First-principles data

Q: What does r2SCAN meta-GGA give for cubic Lu2CuAu (space group Fm-3m, no. 225)?
A: The softest optical mode frequency at q = 0 (negative if unstable) is 66.36 cm^-1.

Task: estimate the HSE06 hybrid DFT result for rhombohedral PbMnF6 (space group R-3m, no. 166).
Answer: softest optical mode frequency at q = 0 (negative if unstable) -40.42 cm^-1

Q: What does MACE-MPA-0 (machine-learned potential) give for tetragonal Sc2NiAl8 (space group P4/mmm, no. 123)?
A: The softest optical mode frequency at q = 0 (negative if unstable) is 122.8 cm^-1.

Task: estimate the r2SCAN meta-GGA result for orthorhombic ZnPb3S2Se2 (space group Pmm2, no. 25).
Answer: softest optical mode frequency at q = 0 (negative if unstable) -128.6 cm^-1

Q: What does HSE06 hybrid DFT give for tetragonal LiZn2ScSe4 (space group I-42m, no. 121) (at the lattice parameters of LiZn2GaSe4)?
A: The softest optical mode frequency at q = 0 (negative if unstable) is 65.54 cm^-1.

Task: estimate the r2SCAN meta-GGA result for orthorhombic TiRh2 (space group Cmmm, no. 65) ((001) biaxial strain, ε = +1%).
Answer: softest optical mode frequency at q = 0 (negative if unstable) 99.83 cm^-1

Q: What does DFT (PBEsol) give for ZrGaAl (space group P4/nmm)?
A: The softest optical mode frequency at q = 0 (negative if unstable) is 91.48 cm^-1, the basal-plane ρ_e-ph at room temperature is 26.08 μΩ-cm, the 300 K lattice-scattering resistivity along c is 22.65 μΩ-cm, the dimensionless electron–phonon coupling λ_el-ph is 0.323 and the electronic mean free path at room temperature is 8.346 nm.

Task: estimate the DFT (PBEsol) result for orthorhombic SrZn2O3 (space group Immm, no. 71).
Answer: softest optical mode frequency at q = 0 (negative if unstable) 83.12 cm^-1

Task: estimate the HSE06 hybrid DFT result for Cu2Al3 (space group P-3m1) (+2% uniaxial strain along [11-20], other dimensions held).
Answer: softest optical mode frequency at q = 0 (negative if unstable) 108.9 cm^-1

Q: What does DFT (PBEsol) give for orthorhombic Ag2CdSnS2Se2 (space group Fmm2, no. 42)?
A: The softest optical mode frequency at q = 0 (negative if unstable) is 28.37 cm^-1.

Q: What does DFT (PBEsol) give for tetragonal BaRuAs (space group P4/nmm, no. 129) ((001) biaxial strain, ε = +2%)?
A: The softest optical mode frequency at q = 0 (negative if unstable) is 65.02 cm^-1.

Task: estimate the DFT (PBEsol) result for monoclinic CsK2RbAu2P2 (space group Pm, no. 6) ((001) plane strained biaxially by +2%, remaining dimensions unchanged).
Answer: softest optical mode frequency at q = 0 (negative if unstable) 34.47 cm^-1

Task: estimate the DFT (PBEsol) result for monoclinic Sn3SiGe4 (space group Cm, no. 8) (ε = +3% along [001], all other strain components zero).
Answer: softest optical mode frequency at q = 0 (negative if unstable) 38.48 cm^-1

Task: estimate the HSE06 hybrid DFT result for rhombohedral Ba2GeAl (space group R3m, no. 160).
Answer: softest optical mode frequency at q = 0 (negative if unstable) 62.02 cm^-1

Q: What does r2SCAN meta-GGA give for trigonal HgTe (space group P3221, no. 154) ((11-20) biaxial strain, ε = +1%)?
A: The softest optical mode frequency at q = 0 (negative if unstable) is 20.20 cm^-1.

Q: What does HISS give for monoclinic BeZn3S2Se2 (space group Pm, no. 6)?
A: The softest optical mode frequency at q = 0 (negative if unstable) is 62.12 cm^-1.

Task: estimate the DFT (PBEsol) result for hexagonal KLaO2 (space group P63/mmc, no. 194).
Answer: softest optical mode frequency at q = 0 (negative if unstable) 35.81 cm^-1, mean electronic dielectric constant ε_∞ 3.747, polarization-averaged long-wavelength refractive index 1.936 and birefringence n_∥ − n_⊥ relative to the optic axis -0.211

Q: What does r2SCAN meta-GGA give for RbCrS2 (space group R3m) (+1% biaxial strain in the (10-10) plane)?
A: The softest optical mode frequency at q = 0 (negative if unstable) is 81.90 cm^-1.

Q: What does DFT (PBEsol) give for monoclinic Rb2PdAsP (space group P21/m, no. 11) ((001) biaxial strain, ε = +1.2%)?
A: The softest optical mode frequency at q = 0 (negative if unstable) is 42.24 cm^-1.

Q: What does DFT (PBEsol) give for tetragonal Lu3LiAl2 (space group P4/mmm, no. 123)?
A: The softest optical mode frequency at q = 0 (negative if unstable) is 62.77 cm^-1.

Task: estimate the PET-OMat-S+D3(BJ) (machine-learned potential) result for rhombohedral MgAl2Se4 (space group R-3m, no. 166).
Answer: softest optical mode frequency at q = 0 (negative if unstable) 40.54 cm^-1

Task: estimate the SevenNet-l3i5 (machine-learned potential) result for BaIrSiO6 (space group P312) (-1% uniaxial strain along [11-20]).
Answer: softest optical mode frequency at q = 0 (negative if unstable) 83.76 cm^-1

Q: What does r2SCAN meta-GGA give for SrCu2O2 (space group I41/amd) (-2% uniaxial strain along [001])?
A: The softest optical mode frequency at q = 0 (negative if unstable) is 45.74 cm^-1, the average κ_L at room temperature is 1.978 W/m·K, the κ_ph(300 K) perpendicular to the c axis is 1.813 W/m·K, the phonon thermal conductivity along the c-axis at room temperature is 2.307 W/m·K and the directionally averaged lattice thermal conductivity at room temperature without isotope scattering is 1.985 W/m·K.

Task: estimate the DFT (PBEsol) result for orthorhombic Cd3Hg2S4Te (space group Imm2, no. 44) ((100) plane strained biaxially by +3%, remaining dimensions unchanged).
Answer: softest optical mode frequency at q = 0 (negative if unstable) 20.68 cm^-1

Q: What does DFT (PBEsol) give for tetragonal AlB4N5 (space group I-4m2, no. 119)?
A: The softest optical mode frequency at q = 0 (negative if unstable) is 243.5 cm^-1, the mean electronic dielectric constant ε_∞ is 4.791, the average κ_L at room temperature is 243.1 W/m·K, the κ_ph(300 K) perpendicular to the c axis is 298.4 W/m·K, the directionally averaged lattice thermal conductivity at room temperature without isotope scattering is 281.8 W/m·K and the polarization-averaged long-wavelength refractive index is 2.189.

Task: estimate the PET-OMat-S (machine-learned potential) result for orthorhombic Mn3Ga2Al (space group Cmmm, no. 65) (+4.5% shear deformation between [010] and [001]).
Answer: softest optical mode frequency at q = 0 (negative if unstable) 147.2 cm^-1

Q: What does rVV10 give for trigonal InGa3Te3Se (space group P3m1, no. 156) ((0001) plane strained biaxially by +1.5%, remaining dimensions unchanged)?
A: The softest optical mode frequency at q = 0 (negative if unstable) is 15.12 cm^-1.

Task: estimate the r2SCAN meta-GGA result for orthorhombic CdZn4Se4Te (space group Imm2, no. 44) (1.5 GPa).
Answer: softest optical mode frequency at q = 0 (negative if unstable) 33.99 cm^-1

Task: estimate the DFT (PBEsol) result for tetragonal Cd3Hg2SeTe4 (space group I-4m2, no. 119).
Answer: softest optical mode frequency at q = 0 (negative if unstable) 21.47 cm^-1

Q: What does optB88-vdW give for trigonal ZrTiSe2Te2 (space group P3m1, no. 156)?
A: The softest optical mode frequency at q = 0 (negative if unstable) is 17.74 cm^-1.

Task: estimate the MACE-MPA-0 (machine-learned potential) result for tetragonal NaCuHgSnS4 (space group I-4, no. 82) (at the lattice parameters of AgCuHgSnS4).
Answer: softest optical mode frequency at q = 0 (negative if unstable) 41.25 cm^-1

Task: estimate the r2SCAN meta-GGA result for K2SeI4 (space group I4/mmm) (+1.12% shear strain between [001] and [110]).
Answer: softest optical mode frequency at q = 0 (negative if unstable) 31.78 cm^-1, mean electronic dielectric constant ε_∞ 4.077 and polarization-averaged long-wavelength refractive index 2.019